First-principles data

compound; symmetry; theory; remark; formation enthalpy [eV per atom]
Nb3B4; No. 71; r²SCAN; -; -0.8
KCsSiH6; No. 216; SCAN; doubtful: it includes the strain energy of another functional's geometry; -0.3
RbK2Ag3C6; C2/m; r²SCAN; -; 0.3
ZnPd4Ti4; No. 139; r²SCAN; -; -0.5
ordered Al0.5In0.5VO4; No. 12; r²SCAN; -; -2.6
Pt3GeBi5; No. 157; r²SCAN; -; -0.2
CoNiAgAl3; I4/mmm; AM05; -; -0.5
ZnPbSe2; No. 186; vdW-DF2; doubtful: it includes the strain energy of another functional's geometry; -0.5
PdAuSn6Sb2; C2; r²SCAN; -; 0.0
Ca4H7F; No. 215; PBEsol+D3; -; -1.1
Al2CaBa2P4; No. 12; PBEsol+D3(BJ); doubtful: it includes the strain energy of another functional's geometry; -1.0
Bi2AuAg2K2Fr; No. 12; PBEsol; -; -0.3
HfGa2CdO6; No. 164; MACE-MPA-0 (machine-learned potential); -; -2.3
CuTaGe; No. 62; r2SCAN+SOC; -; -0.2
InCd3Ir2Sr4; No. 8; HSE06; -; -0.3
Al4Cu4WTa3; No. 8; PBEsol; -; -0.2